First-principles data

HfF4(100), top Hf atom (originally bonded to 6 F) carrying 2 SCH3 (the surface has 2 F fewer), lateral cell area of 1.52 nm² by r²SCAN+rVV10 (remark: a state may be metastable) => atomic charge of Hf from Bader analysis 2.62 e, summed ligand Bader charge -0.93 e, outward displacement of the Hf atom 0.05 Å, smallest bond length linking the hafnium atom to the surface 2.02 Å, remaining surface coordination of the Hf atom, ligands excluded 4